Calculated properties

C5 Si4 Sn1 (space group Imm2, #44), biaxially strained by -4.5% in the (001) plane | GFN1-xTB (tight binding) | volume per atom: 11.0 Å³/atom